Compound  Symmetry  Case  Functional  Remark  Result
Cu3PSe4  Pmn21  interstitial P  r2SCAN, against HSE06's band edges  -  defect's donor level, below the conduction-band bottom 1.02 eV; defect's acceptor level, above the valence-band top 0.89 eV; defect's deepest level, from the nearer band edge 0.17 eV
Te2O5  P21  F on O's site  r2SCAN, against HSE06's band edges  -  defect's donor level, below the conduction-band bottom 0.50 eV; defect's acceptor level, above the valence-band top 2.66 eV; defect's deepest level, from the nearer band edge 0.50 eV
CdSb2  I4122  interstitial Cd  a hydrogen-like model (on r2SCAN+rVV10's band mass)  a hydrogen-like estimate  defect's donor level, below the conduction-band bottom 0.00 eV; defect's deepest level, from the nearer band edge 0.02 eV
K2Zn2O3  P21/c  hydrogen interstitial  a hydrogen-like model (on r2SCAN's band mass)  a hydrogen-like estimate  defect's donor level, below the conduction-band bottom 0.04 eV; defect's deepest level, from the nearer band edge 0.04 eV
BaLa2O4  Fd-3m  nitrogen at the oxygen position  r2SCAN, against HSE06's band edges  -  defect's donor level, below the conduction-band bottom 3.18 eV; depth of N's deepest level 2.27 eV; defect's acceptor level, above the valence-band top 2.27 eV
Ag3Ge5P6  I-43m  hydrogen interstitial  r2SCAN, against HSE06's band edges  -  defect's donor level, below the conduction-band bottom 0.05 eV; defect's deepest level, from the nearer band edge 0.05 eV; defect's acceptor level, above the valence-band top 0.88 eV; formation energy of interstitial H⁺ at the valence-band top 0.90 eV
ordered Sb2Se2.25S0.75  P-1  palladium at the antimony position  r2SCAN+rVV10, against HSE06's band edges  -  defect's donor level, below the conduction-band bottom 1.20 eV; defect's acceptor level, above the valence-band top 0.28 eV; defect's deepest level, from the nearer band edge 0.31 eV; peak of the defect's emission 0.80 eV; defect's classical barrier to capture 0.65 eV
ZnIn2SnAs4  I-42m  interstitial Cl  a hydrogen-like model (on r2SCAN+rVV10's band mass)  a hydrogen-like estimate  defect's donor level, below the conduction-band bottom 0.00 eV; defect's deepest level, from the nearer band edge 0.00 eV
PbPtBr6  C2/c  ruthenium at the platinum position  r2SCAN+rVV10, against HSE06's band edges  -  defect's donor level, below the conduction-band bottom 1.40 eV; defect's deepest level, from the nearer band edge 1.13 eV
In3AlAs4  P-43m  interstitial Cu  a hydrogen-like model (on r2SCAN+rVV10's band mass)  a hydrogen-like estimate  defect's donor level, below the conduction-band bottom 0.01 eV; defect's deepest level, from the nearer band edge 0.01 eV
Sc4Hf3O12  P-1  manganese at the scandium position  r2SCAN, against HSE06's band edges  -  defect's donor level, below the conduction-band bottom 3.91 eV; defect's acceptor level, above the valence-band top 3.13 eV; defect's deepest level, from the nearer band edge 2.88 eV
Ga7AlP8  F-43m  Co on Al's site  r2SCAN, against HSE06's band edges  -  defect's donor level, below the conduction-band bottom 1.88 eV; defect's acceptor level, above the valence-band top 0.39 eV; defect's deepest level, from the nearer band edge 0.39 eV
PbS2  I4/mcm  interstitial Cd  a hydrogen-like model (on r2SCAN's band mass)  a hydrogen-like estimate  defect's donor level, below the conduction-band bottom 0.00 eV; defect's deepest level, from the nearer band edge 0.00 eV
YSc2N3  P-3m1  lithium interstitial  a hydrogen-like model (on r2SCAN's band mass)  a hydrogen-like estimate  defect's donor level, below the conduction-band bottom 0.00 eV; defect's deepest level, from the nearer band edge 0.00 eV
6H-SiC  P63mc  nitrogen at the silicon position  r2SCAN, against HSE06's band edges  -  defect's donor level, below the conduction-band bottom 1.07 eV; defect's acceptor level, above the valence-band top 2.36 eV
Cu2CdGeTe2S2  C2  aluminum interstitial  r2SCAN, against HSE06's band edges  -  defect's donor level, below the conduction-band bottom 0.08 eV; defect's acceptor level, above the valence-band top 0.96 eV; defect's deepest level, from the nearer band edge 0.08 eV